DFT results

[r2SCAN+rVV10] β-Si3N4(0001) slab covered with 6.0 Cl/nm² and 6.0 NH/nm², etch step (*N)SiCl3 + Cl2(g) → *NCl + SiCl4(g) (Cl2 breaking the last Si-N back bond; once the site has reacted with 2 HCl), A_cell = 1.50 nm² (remark: includes the strain of a crowded layer; so low a frequency is only rough): lower bound on the transition state's imaginary frequency = 179 cm-1
[r2SCAN+rVV10] α-cristobalite SiO2(101) slab with 4.9 single Si–OH groups per square nanometer of surface, reaction O-BF2* + H2O → O-BF(OH)* + HF (co-reactant's ligand exchange; following O-H* + BF3 → O-BF2* + HF; the grafted B is bonded to one O of the surface), A_cell = 1.63 nm²: lower bound on the transition state's imaginary frequency = 308 cm-1